Calculated properties

Y5N3F4 in I4/mmm; r²SCAN+D4; E_form -2.88 eV atom⁻¹
1T-PtS2; rev-vdW-DF2; E_form -0.41 eV atom⁻¹; vs expt.: formation enthalpy = -26.64 kcal/mol (298 K)
Rh3InBi2 in P63/mcm; rev-vdW-DF2; E_form -0.09 eV atom⁻¹
ScCoAlSi in Cmc21; r2SCAN meta-GGA; E_form -0.65 eV atom⁻¹
pyrochlore Gd2Sn2O7; r2SCAN meta-GGA; E_form -2.80 eV atom⁻¹
MoS2 in P63/mmc; HSE06+D3; E_form -0.96 eV atom⁻¹; vs expt.: formation enthalpy = -276 kJ/mol
Sc2O3 in Pbcn; r2SCAN meta-GGA; E_form -3.80 eV atom⁻¹; vs expt.: Sc2O3 (Ia-3): formation enthalpy = -455.4 kcal/mol (298 K)
BeIn2S4 in Pnma; r2SCAN meta-GGA; E_form -0.88 eV atom⁻¹
Mn5FeAs4 in I222; r2SCAN meta-GGA; E_form -0.31 eV atom⁻¹
NaInSe2 in R-3m; r²SCAN+rVV10; E_form -1.02 eV atom⁻¹
HfNb3 in Fm-3m; r2SCAN meta-GGA; E_form 0.08 eV atom⁻¹
ordered Ga0.5Al0.5Sb in R3m; r²SCAN+rVV10; E_form -0.22 eV atom⁻¹